DFT results

formula; symmetry; theory; result
cubic Co4Cu3AgO12; #204; r2SCAN+U; "nearest-neighbour bond length d(Cu–O) 1.83 Å; nearest-neighbour bond length d(Co–O) 1.90 Å; nearest-neighbour bond length d(Ag–O) 2.55 Å"
monoclinic Zr2ThCa3N6; #12; DFT (r2SCAN); "nearest-neighbour bond length d(Zr–N) 2.29 Å; nearest-neighbour bond length d(Th–N) 2.42 Å; nearest-neighbour bond length d(Ca–N) 2.44 Å"
tetragonal Pt2NiMg; #123; DFT (r2SCAN); "nearest-neighbour bond length d(Mg–Pt) 2.68 Å; nearest-neighbour bond length d(Ni–Pt) 2.68 Å"
tetragonal AgLaBa2; #99; DFT (r2SCAN); "nearest-neighbour bond length d(La–Ag) 3.25 Å; nearest-neighbour bond length d(Ba–Ag) 3.60 Å; closest Ba–Ba contact distance 4.06 Å"
YPtSi; P-6m2; DFT (r2SCAN); "nearest-neighbour bond length d(Pt–Si) 2.39 Å; nearest-neighbour bond length d(Y–Pt) 3.12 Å"
monoclinic C13H16O4; #4; r2SCAN+rVV10; "nearest-neighbour bond length d(C–H) 1.09 Å; nearest-neighbour bond length d(C–O) 1.21 Å"
trigonal IrBa6P; #162; r2SCAN+rVV10; "nearest-neighbour bond length d(Ba–Ir) 3.03 Å; nearest-neighbour bond length d(Ba–P) 3.13 Å"
orthorhombic InPt2Y; #38; DFT (r2SCAN); "closest Pt–Pt contact distance 2.74 Å; nearest-neighbour bond length d(Pt–In) 2.75 Å; nearest-neighbour bond length d(Y–Pt) 2.79 Å"